HSE06 hybrid DFT gives orthorhombic AlCuHfIr (Imm2, orthorhombic) a density of states within about 0.4 eV of the Fermi level of 0.489 states/eV per atom.

LAK gives orthorhombic MoNZr2 (Immm, orthorhombic) (remark: doubtful: it includes the strain energy of another functional's geometry) a formation energy of -0.66 eV per atom.